Computed values

monoclinic zirconium oxide, W_Zr, charge -1, spin 3/2, about C1 symmetry, nucleus: O with 2 Zr at 2.00 to 2.15 Å and 1 W at 2.03 Å, 2.03 Å from the atom with the most spin | DFT-HSE06 | net p spin on the atom (in its PAW sphere) 0.012 electrons